Calculated properties

compound & system & method & remark & segregation energy from a substitutional site in bulk CuAl2 (negative if bound) (most stable site) [eV] \\
\hline
Si substituting for Al at the Σ5 (310)[001] symmetric tilt grain boundary in θ-CuAl2 & one solute atom per 0.91 nm² & PBEsol & not checked against measurements & -0.21 \\